Simulation summary

## electron-impact fragmentation of VO2F gas into the cation VOF⁺ and the atomic anion O⁻
PBE0-D3(BJ)//ωB97X-D3(BJ) results
remark: not checked against measurements
thermochemical onset at 0 K: 12.67 eV

## amorphous SiO2 with 4.1 OH/nm², bis(cyclopentadienyl)dimethylhafnium adsorbed on a full inhibitor layer of butylphosphonic acid (bound by BuPO3H2 + OH* → PC4H10O3* + H2O; 3.4 per nm²), less one molecule per cell,, 1.45 nm² cell, gas at 10 Pa
transition-state theory on ωB97M-V//r²SCAN+rVV10 results
remark: not checked against measurements; one patch of a glass that a learned potential made; the slab has a lower form; with estimated vibrations
log10 of the equilibrium fractional coverage of the molecular (non-dissociated) precursor state at 250 °C, ignoring its reactions: -5.9

## C6H8N3O2⁻ binding to [Al(H2O)6]³⁺ in water to give [Al(C6H8N3O2)(H2O)3]²⁺ with release of 3 H2O, ligand, in any protonation state: L-histidinate
PBE0-D3(BJ)/SMD//B3LYP-D4 with no outer waters results
remark: the same calculation in ωB97M-V/SMD missed its lab check; the method's mean absolute error on like measurements is 8.8 log units
log₁₀ K_bind (25 °C): 27.5

## gas-phase reaction RhHCl2 → RhCl + HCl
ωB97M-V//PBE0-D3(BJ) results
remark: not checked against measurements; a ground state's spin is unsure; spin-orbit coupling is treated only roughly
reaction enthalpy ΔHr at T = 298 K: 91.3 kJ mol⁻¹
reaction Gibbs energy, ΔrG, at T = 298 K and p = 1 bar: 55 kJ mol⁻¹
reaction Gibbs energy, ΔrG, at T = 500 K and p = 1 bar: 29 kJ mol⁻¹
reaction Gibbs energy, ΔrG, at T = 700 K and p = 1 bar: 3 kJ mol⁻¹